Computed values

According to r²SCAN, Ni3Sn4 in C2/m has a net magnetic moment μ of 0.0 Bohr magnetons per atom.